Simulation summary

Fe incorporated on the Zr sublattice (Fe(Zr)) in m-ZrO2 (charge 0, spin 2, about C1 symmetry, nucleus: Fe with 6 O at 1.82 to 2.31 Å, part of the defect and with the most spin) was studied in r²SCAN on HSE06 geometries (remark: the ground state is unsure), where its Voronoi spin population of the atom equals 3.513 electrons.
Within a collision-limit estimate on ωB97M-V//PBE0-D3(BJ), the gas-phase reaction [Ga(NMe2)3]2 → 2 Ga(NMe2)3 (remark: not checked against measurements) is found to have an upper-limit estimate of log10(k_∞ / s⁻¹) at T = 200 °C of 2.4, an upper-limit estimate of log10(k_∞ / s⁻¹) at T = 300 °C of 5.5 and an upper-limit estimate of log10(k_∞ / s⁻¹) at T = 400 °C of 7.6.
Within detailed balance with unit sticking on RPBE//rev-vdW-DF2, atomic Cl adsorbate/tetragonal WSi2(112) (Si-terminated) (remark: the same calculation in rev-vdW-DF2 missed its lab check on binding energies) is found to have a log10 k_des (s⁻¹) at 200 °C of -22.6, a log10 k_des (s⁻¹) at 300 °C of -16.2 and a log10 k_des (s⁻¹) at 400 °C of -11.7.
the Langmuir–Hinshelwood reaction between Mo(OH)N* and H* giving MoN* and H2O* on Mo/N-terminated beta-Mo2N(001) was studied in harmonic transition-state theory on r²SCAN+rVV10//rev-vdW-DF2 (remark: the same calculation in rev-vdW-DF2 missed its lab check on barriers; the program warned about an electronic state; the saddle is only one stage's, and another may be higher; DFT didn't follow the whole path), where its log10 of the forward rate constant in s⁻¹ at 200 °C, per site at unit coverages equals -14.4, its log10 of the forward rate constant in s⁻¹ at 300 °C, per site at unit coverages equals -9.5, its log10 of the forward rate constant in s⁻¹ at 400 °C, per site at unit coverages equals -6.1 and its log10(k_rev/s⁻¹) at 300 °C, per site at unit coverages equals 6.2.
KAu4Sn6 (space group Fddd) (r2SCAN structure, axes a < b < c) was studied in r²SCAN + Boltzmann transport with a constant mean free path (remark: this method missed its lab check; so anisotropic that a polycrystal's value can lie far from the mean), where its weak-field ordinary Hall coefficient at 295 K with the magnetic field along the a axis equals 10.7 ×10⁻¹⁰ m³/C, its ordinary Hall effect (OHE) coefficient in a weak b-axis magnetic field at 295 K (negative for electrons) equals 4.20 ×10⁻¹⁰ m³/C, its ordinary Hall resistivity per unit field ρ_H/B at 295 K for weak B along c (negative for electron-like conduction) equals 5.93 ×10⁻¹⁰ m³/C and its direction-averaged ordinary low-field Hall coefficient R_H at 295 K (negative for electrons) equals 6.93 ×10⁻¹⁰ m³/C.
Within HSE06 on r²SCAN geometries, an O atom (bonded to 2 Ga and 1 Zn; 2.93 Å from the defect) at an O vacancy (charge 0; the missing O was bonded to 2 Ga and 1 Zn; nearest metals Ga at 1.5 Å, Ga at 1.8 Å, Ga at 3.2 Å, Zn at 3.3 Å and Zn at 3.4 Å) in a-In–Ga–Zn–O with cation ratio In:Ga:Zn = 1:1:2 (remark: such values missed their lab check; a learned potential made the glass; includes a lasting rearrangement of the glass) is found to have an oxygen-17 quadrupolar coupling C_Q of -6.01 MHz.
Within ωB97M-V//PBE0-D3(BJ), the gas-phase reaction In(OEt)3 → In(OH)(OEt)2 + C2H4 (remark: not checked against measurements) is found to have a ΔH_298K for the reaction of 52.8 kJ/mol, a ΔG_rxn at 298 K and 1 bar of 4 kJ/mol, a ΔG_rxn at 500 K and 1 bar of -32 kJ/mol and a ΔG_rxn at 700 K and 1 bar of -67 kJ/mol.
Within transition-state theory on HSE06-D3(BJ)//r²SCAN+rVV10, the reaction [C6H6N]* + Mo(MeCp)(CO)2(NO) → [C6H6N]Mo(MeCp)(CO)(NO)* + CO (Mo(MeCp)(CO)2(NO) = dicarbonyl(methylcyclopentadienyl)(nitrosyl)molybdenum) at a full inhibitor layer of aniline (bound by aniline + OH* → C6H6N* + H2O; 4.5 per nm²), less one molecule per cell, on amorphous Al2O3 with 7.2 OH/nm² (1.11 nm² cell, gas at 10 Pa) (remark: not checked against measurements; an unconfirmed saddle; one patch of a glass that a learned potential made; the slab has a lower form; with estimated vibrations) is found to have an Arrhenius activation energy referenced to the adsorbed state at 250 °C of 2.22 eV, a log10[k(250 °C)/s⁻¹] for the adsorbed precursor state reacting of -10.0, a log10(k_rev/s⁻¹) at 250 °C of 1.1 and a base-10 logarithm of the reactive sticking coefficient, 250 °C of -22.5.
an isolated pair of neutral Ar and Sr atoms (lowest electronic state found, head-on collision, by centre-of-mass energy) was studied in scalar-relativistic ωB97M-V (remark: not checked against measurements), where its distance of closest approach at 1000 eV equals 0.544 angstrom and its distance of closest approach at 3000 eV equals 0.3702 angstrom.
Within r²SCAN with HSE06 band edges + a polaron self-interaction correction, interstitial P (P(i)) in ferroelectric LiNbO3 (in the growth that favours it most, with chemical potentials relative to the elements of -0.66 eV for P) (remark: a lower state may be missing; not checked against measurements) is found to have an E_f(q = +2, E_F = E_VBM) of -4.94 eV.
Cu on a lattice site (Cu(Si)) in diamond cubic Si (space group Fd-3m) (charge +1, spin 1, about C3v symmetry, nucleus: Si with 4 Si at 2.35 to 2.36 Å, 5.94 Å from the atom with the most spin, mean of 6 alike) was studied in HSE06 (remark: the ground state is unsure), where its Voronoi spin population of the atom equals 0.031 electrons, its l = 0 projected spin population in the atom's PAW sphere equals 0.002 electrons, its local p-channel spin population (PAW-sphere projection) equals 0.013 electrons and its d contribution to the site's PAW-sphere spin magnetisation equals 0.001 electrons.
Within ωB97M-V//ωB97X-D3(BJ), the gas-phase dissociative electron attachment e⁻ + SnH3(NHtBu) → SnH2(NHtBu) + H⁻ (remark: not checked against measurements) is found to have a thermochemical threshold at 0 K of 2.29 eV.
a pair of neutral He and Pd atoms in vacuum (lowest electronic state found, relative to the separate atoms) was studied in scalar-relativistic CCSD(T) (remark: not checked against measurements), where its energy relative to the separated atoms at R = 0.07 Å equals 10769.7 eV, its energy relative to the separated atoms at R = 0.1 Å equals 6256.1 eV, its energy relative to the separated atoms at R = 0.125 Å equals 4313.9 eV, its energy relative to the separated atoms at R = 0.15 Å equals 3125.6 eV, its energy relative to the separated atoms at R = 0.2 Å equals 1836.6 eV and its energy relative to the separated atoms at R = 0.25 Å equals 1193.2 eV.
A Cl atom (in Cl3H2MoO2; bonded to Mo; one of 3 alike) of the adsorbed product of the step O-MoOCl3* + H2O → O-MoCl3(OH)2* (earlier: MoOCl4 binds at O-H and loses Cl as HCl) on (101)-oriented α-cristobalite SiO2 with a single-silanol surface concentration of 4.9 × 10¹⁴ cm⁻² (coverage 0.61 per nm²) was studied in r²SCAN ΔSCF on r²SCAN+rVV10 geometries (remark: not checked against measurements; the product may have lower forms), where its ΔBE(Cl 2p3/2) vs. Cl bonded to Mo in MoOCl4(g) equals -1.06 eV, its Cl 2p3/2 XPS shift due to initial-state effects, relative to Mo-bound Cl in MoOCl4 vapor equals -0.34 eV and its final-state relaxation contribution to the Cl 2p3/2 chemical shift from chlorine bonded to molybdenum in the free MoOCl4 molecule equals -0.72 eV.
Within harmonic transition-state theory on rev-vdW-DF2, the surface reaction AlH2Cl* → AlH2* + Cl* on the Al-terminated γ-TiAl(110) surface (remark: this method missed its lab check on barriers) is found to have a log10(k_rev/s⁻¹) at 300 °C, per site at unit coverages of 11.7 and a log10 of the reactive sticking probability at 300 °C of 0.0.
Within rev-vdW-DF2, Rh(110) with one Rh atom 1.2 Å below the surface replaced by Ti is found to have a height h of Ti above the top atoms of the bare surface of -1.14 angstrom, a deviation of the titanium atom from the regular lattice position of 0.06 angstrom, a distance between Ti and the closest Rh atom of 2.58 angstrom, a q_Bader(Ti) of 1.38 e and a largest shift in a host atom's position of 0.05 angstrom.